Computed values

* Cs3Ag2Cl3Br2 in Fmmm, I replacing Cl (next to 6 Cs), on 1 of 9 sublattice sites: DFT (PBEsol) substitution energy E_sub 0.53 eV
* ScSe2, Ti substituting for Sc in a sheet, 1 in 12: SevenNet-l3i5 (machine-learned potential) substitution energy E_sub 0.91 eV
* CaGe2O5 in P-1, W substituting for Ca, 1 in 4: HSE06 hybrid DFT substitution energy E_sub 8.76 eV
* GeSiCSn in Pmc21, Bi substituting for Sn, 1 in 8: HSE06 hybrid DFT substitution energy E_sub 1.38 eV
* Pd9CuSn2 in P4/mmm, In replacing Pd (site 1 of 4), on 1 of 18 sublattice sites: r2SCAN meta-GGA substitution energy E_sub -1.84 eV
* GeS2 (germanium disulfide) in Fdd2, Bi replacing Ge (site 1 of 2), on 1 of 12 sublattice sites: N12 (remark: doubtful: it includes the strain energy of another functional's geometry) substitution energy E_sub 1.82 eV
* Ag4TeSe5 in I4/m, Bi replacing Se (next to 5 Ag and 1 Te), on 1 of 15 sublattice sites: mBEEF (remark: doubtful: it includes the strain energy of another functional's geometry) substitution energy E_sub 0.08 eV
* Sc2RuAgC in P4/mmm, Fe substituting for Ru, 1 in 6: DFT (PBEsol) substitution energy E_sub 0.04 eV